Calculated properties

optB88-vdW run on YAg2GaAl (100) surface (P4/nmm, #129), 8.3 Å thick finished: near-Fermi-level density of states (DOS, window half-width ≈ 0.2 eV) = 0.695 states/eV per atom
HSE06 hybrid DFT run on NbCr (Pm-3m, #221) finished: near-Fermi-level density of states (DOS, window half-width ≈ 0.2 eV) = 0.661 states/eV per atom, mean carrier speed at the Fermi energy = 6.943 10⁵ m/s
vdW-DF-cx run on Fe3Pt2Ni (P4/mmm, #123) finished: near-Fermi-level density of states (DOS, window half-width ≈ 0.2 eV) = 0.758 states/eV per atom, spin polarization near the Fermi level = -52.86 %, largest atomic spin magnetic moment = 2.868 μB
DFT (PBEsol) run on omega-phase Ti (10-11) surface, 11.4 Å thick finished: near-Fermi-level density of states (DOS, window half-width ≈ 0.2 eV) = 1.421 states/eV per atom
N12 run on BaCu2P4 (010) surface (Fddd, #70), 12.6 Å thick finished: near-Fermi-level density of states (DOS, window half-width ≈ 0.2 eV) = 0.126 states/eV per atom
vdW-DF-cx run on IrGaAl4 (010) surface (I4_1/amd, #141), 10.5 Å thick finished: near-Fermi-level density of states (DOS, window half-width ≈ 0.2 eV) = 0.383 states/eV per atom
HSE06 hybrid DFT run on Nb4W3Mo2 (P-3m1), (10-10) surface, 15.6 Å film finished: near-Fermi-level density of states (DOS, window half-width ≈ 0.2 eV) = 0.612 states/eV per atom
HSE06 hybrid DFT run on Sc2Cu2Sn (P4/mbm, #127) finished: near-Fermi-level density of states (DOS, window half-width ≈ 0.2 eV) = 0.303 states/eV per atom
HSE06 hybrid DFT run on MgRh2Zn2 (100) surface (P4/mbm, #127), 6.9 Å thick finished: near-Fermi-level density of states (DOS, window half-width ≈ 0.2 eV) = 0.337 states/eV per atom
r2SCAN+rVV10 run on NiSiP2 (11-20) surface (P3m1, #156), 5.2 Å thick finished: near-Fermi-level density of states (DOS, window half-width ≈ 0.2 eV) = 0.310 states/eV per atom
DFT (PBEsol) run on Ti2Nb3N5 (010) surface (C2/m, #12), 6.5 Å thick finished: near-Fermi-level density of states (DOS, window half-width ≈ 0.2 eV) = 0.645 states/eV per atom
r2SCAN+SOC run on Ir3Rh2 (I4/mmm) finished: near-Fermi-level density of states (DOS, window half-width ≈ 0.2 eV) = 1.027 states/eV per atom
r2SCAN meta-GGA run on PdNi4S8 (001) surface (F-43m, #216), 14.2 Å thick finished: near-Fermi-level density of states (DOS, window half-width ≈ 0.2 eV) = 0.490 states/eV per atom
HSE06 hybrid DFT run on ScZrBi (001) surface (P4/nmm, #129), 7.9 Å thick finished: near-Fermi-level density of states (DOS, window half-width ≈ 0.2 eV) = 0.533 states/eV per atom
HSEsol run on PdNiCu2 (11-20) surface (R-3m, #166), 6.5 Å thick finished: near-Fermi-level density of states (DOS, window half-width ≈ 0.2 eV) = 0.228 states/eV per atom, spin polarization near the Fermi level = -7.13 %, largest atomic spin magnetic moment = 1.094 μB
mBEEF run on CaMgLaAg (110) surface (P4mm, #99), 5.3 Å thick finished: near-Fermi-level density of states (DOS, window half-width ≈ 0.2 eV) = 0.886 states/eV per atom